Calculated properties

bond-breaking step HCOOH* → COOH* + H* on fluorine-precovered ruthenium (0001), 11.8 F nm⁻², surface cell area 1.02 nm²
functional: harmonic transition-state theory on optB88-vdW//rev-vdW-DF2
remark: the same calculation in rev-vdW-DF2 missed its lab check on clean surfaces' barriers
decadic logarithm of the forward rate coefficient in s⁻¹ at 200 °C: -4.9
decadic logarithm of the forward rate coefficient in s⁻¹ at 300 °C: -1.9
decadic logarithm of the forward rate coefficient in s⁻¹ at 400 °C: 0.2
common logarithm of the rate constant of the back reaction in s⁻¹ per site, at 300 °C and unit coverages: 8.4

Ni(CH2CHCH2)_ads → Ni_ads + CH2CHCH2_ads step on the Al-terminated NiAl(100) surface
functional: harmonic transition-state theory on optB88-vdW//rev-vdW-DF2
remark: the same calculation in rev-vdW-DF2 missed its lab check on barriers
decadic logarithm of the forward rate coefficient in s⁻¹ at 200 °C: 5.8
decadic logarithm of the forward rate coefficient in s⁻¹ at 300 °C: 7.1
decadic logarithm of the forward rate coefficient in s⁻¹ at 400 °C: 7.9
common logarithm of the rate constant of the back reaction in s⁻¹ per site, at 300 °C and unit coverages: 5.1